Computed values

tetragonal CsIBr in I4/mmm, no. 139 by r2SCANh => V/N 50.1 Å^3/atom